AgSbS in Pnma; HSE06; theoretical minimum direct band gap: 0.86 eV
YZnC in Cmcm, No. 63; rev-vdW-DF2; volume: 15.6 Å3/atom
CuIn5Te8 in C2, No. 5; r²SCAN+rVV10; magnetization M: 0.00 Bohr magnetons per atom
Ni8Zn in P-31m; r²SCAN+rVV10; site magnetic moment (max.): 0.70 μ_B; μ_0M_s: 0.60 T; abs((N_↑ − N_↓)/(N_↑ + N_↓)) at E_F: 70 %; lowest energy among non-FM spin configurations, referenced to FM: 23 meV per magnetic atom
Mo2As3 in C2/m; r2SCAN; magnetization M: 0.00 Bohr magnetons per atom
Y6Ni2Pt in Immm, No. 71; r2SCAN; magnetization M: 0.00 Bohr magnetons per atom
MgC4N6 in Pnnm, No. 58; r²SCAN+rVV10; magnetization M: 0.00 Bohr magnetons per atom
Zr30Nb6C30N in P2/m, No. 10, no spin; r2SCAN; formation energy: -0.92 eV atom⁻¹
Sr4Se3S in R-3m, No. 166; r²SCAN+rVV10; mass density: 4.34 g/cm3; energy above the lowest-energy combination of other phases: 4 meV atom⁻¹; cohesive energy per atom: 4.77 eV atom⁻¹
BiInO4 in P2/c, No. 13; HSE06; volume: 12.9 Å3/atom
Pd48GeP15 in Cm, No. 8; r2SCAN; elastic shear modulus: 32 GPa; Young's modulus: 90 GPa
La6Mg22Al in Fm-3m, No. 225, (110)-oriented surface; r2SCAN (remark: on the La2Mg10Al side of (110), next to La and Mg); r2SCAN dissociative adsorption energy of H2 (adjacent fragments): -1.34 eV